{"compound": "solid Fe(C14H14O) (C14H14O has SMILES CC(CC([O-])=C1C=CC=C1)c1cc[cH-]c1)", "system": "crystal type: molecular, space group: P212121, formula units per primitive cell: 4", "method": "r²SCAN-D4//rev-vdW-DF2", "remark": "the same calculation in rev-vdW-DF2 missed its lab check on differences between like compounds", "static sublimation energy without vibrational contributions [kJ/mol]": 106.3, "enthalpy of sublimation at 298 K [kJ/mol]": 100.4, "dispersion component (D4) of the static energy of sublimation [kJ/mol]": 60.0}
{"compound": "solid Re(C7H11)(CO)3 (C7H11 has SMILES C=C(C)[CH-]C(=C)C)", "system": "molecular crystal, space group P21/m, 2 formula units per primitive cell, hypothetical packing copied from the Mn analogue", "method": "r²SCAN+rVV10//rev-vdW-DF2", "remark": "the same calculation in rev-vdW-DF2 missed its lab check on differences between like compounds", "static sublimation energy without vibrational contributions [kJ/mol]": 104.8, "enthalpy of sublimation at 298 K [kJ/mol]": 99.7}
{"compound": "solid Zr(C16H25NSi)(NMe2)2 (C16H25NSi has SMILES CC(C)(C)[N-][Si](C)(C)[c-]1cc2c(c1)C1CCC2C1)", "system": "molecular crystal, space group Pbca, 8 formula units per primitive cell, an ordered model of a disordered crystal", "method": "PBE0-D4//rev-vdW-DF2", "remark": "the same calculation in rev-vdW-DF2 missed its lab check on differences between like compounds", "static sublimation energy without vibrational contributions [kJ/mol]": 105.6, "subl. enthalpy (298 K, ΔE_static − 2RT approximation) [kJ/mol]": 100.7, "dispersion component (D4) of the static energy of sublimation [kJ/mol]": 123.7}
{"compound": "solid Os(C20H28) (C20H28 has SMILES CC(C)(C)C([c-]1cccc1)C([c-]1cccc1)C(C)(C)C)", "system": "molecular crystal, space group Pbca, 8 formula units per primitive cell, hypothetical packing copied from the Ru analogue", "method": "rev-vdW-DF2", "remark": "this method missed its lab check on differences between like compounds; this functional's sublimation energies depend on the pseudopotentials", "static sublimation energy without vibrational contributions [kJ/mol]": 131.6, "subl. enthalpy (298 K, ΔE_static − 2RT approximation) [kJ/mol]": 126.7, "E(unrelaxed isolated molecule) − E(crystal per molecule) [kJ/mol]": 133.7, "single-molecule energy change on optimisation in vacuo from the solid-state geometry [kJ/mol]": -2.0}
{"compound": "solid Ba(C17H29)2(thf) (C17H29 has SMILES CC(C)(C)c1cc(C(C)(C)C)[c-](C(C)(C)C)c1)", "system": "molecular crystal, space group P21/c, 4 formula units per primitive cell", "method": "r²SCAN-D4//rev-vdW-DF2", "remark": "the same calculation in rev-vdW-DF2 missed its lab check on differences between like compounds", "static sublimation energy without vibrational contributions [kJ/mol]": 152.7, "subl. enthalpy (298 K, ΔE_static − 2RT approximation) [kJ/mol]": 147.7, "dispersion component (D4) of the static energy of sublimation [kJ/mol]": 110.6}
{"compound": "solid Os(C12H13)(C5Me5) (C12H13 has SMILES CC1(C)C=CC=C2C=CC=C[C-]21)", "system": "molecular crystal, space group P21/c, 4 formula units per primitive cell, hypothetical packing copied from the Ru analogue", "method": "PBE0-D4//rev-vdW-DF2", "remark": "the same calculation in rev-vdW-DF2 missed its lab check on differences between like compounds", "static sublimation energy without vibrational contributions [kJ/mol]": 99.9, "subl. enthalpy (298 K, ΔE_static − 2RT approximation) [kJ/mol]": 95.0, "dispersion component (D4) of the static energy of sublimation [kJ/mol]": 121.1}